Computed values

Pd4Au4Bi (No. 139)
functional: DFT-HSE06
remark: doubtful: it includes the strain energy of another functional's geometry
formation enthalpy: -0.21 eV per atom

InTaO4 (indium orthotantalate) (No. 12)
functional: N12
remark: doubtful: it includes the strain energy of another functional's geometry
formation enthalpy: -2.32 eV per atom

Cs2CeI3Br3 (No. 1)
functional: SOGGA
formation enthalpy: -1.69 eV per atom

Rb2SrCr2O8 (No. 166)
functional: DFT-HSE06
formation enthalpy: -2.01 eV per atom

Y2RhSi3 (No. 194)
functional: DFT (LDA)
remark: doubtful: it includes the strain energy of another functional's geometry
formation enthalpy: -0.99 eV per atom

LaAuZnAs2 (No. 156)
functional: vdW-DF2
remark: doubtful: it includes the strain energy of another functional's geometry
formation enthalpy: -0.54 eV per atom

Sr3Mg3In8 (No. 71)
functional: mBEEF
remark: doubtful: it includes the strain energy of another functional's geometry
formation enthalpy: -0.43 eV per atom

Na2PdCl6 (disodium hexachloropalladate) (No. 148)
functional: DFT (LDA)
remark: doubtful: it includes the strain energy of another functional's geometry
formation enthalpy: -1.30 eV per atom

Ti3TaNb (No. 12)
functional: BEEF-vdW
remark: doubtful: it includes the strain energy of another functional's geometry
formation enthalpy: 0.06 eV per atom

Pd4Au2Cu5 (No. 12)
functional: r²SCAN+SOC
remark: doubtful: it includes the strain energy of another functional's geometry
formation enthalpy: -0.11 eV per atom

FeNiZn2 (No. 123)
functional: DFT-r2SCAN
formation enthalpy: -0.11 eV per atom

PuPt2Si2 (No. 129)
functional: SOGGA
remark: not the ground state; doubtful: it includes the strain energy of another functional's geometry
formation enthalpy: -0.99 eV per atom